Within r2SCAN with a full core hole, the mean spectrum of 8 random O atoms in amorphous In-Ga-O with In:Ga = 1:1 (defect-free, quenched sample 2, 1 eV broadening, energy scale calibrated to ZnO's measured peak) (remark: not checked against measurements; a learned potential made the glass) is found to have an oxygen K-edge photoabsorption cross section at peak 1 of 2 of 0.90 Mb and an oxygen K-edge photoabsorption cross section at peak 2 of 2 of 0.84 Mb.
Within r2SCAN with half a core hole, an O atom (neighbours Ga at 1.81 Å (which has 4 O), Zn at 1.92 Å (4 O), Zn at 1.95 Å (4 O)) in amorphous In-Ga-Zn-O (In:Ga:Zn = 1:1:4) (defect-free, quenched sample 4, 1 eV broadening, energy scale calibrated to ZnO's measured peak) (remark: not checked against measurements; a learned potential made the glass) is found to have an oxygen K-edge photoabsorption cross section at peak 1 of 2 of 1.26 Mb and an oxygen K-edge photoabsorption cross section at peak 2 of 2 of 0.44 Mb.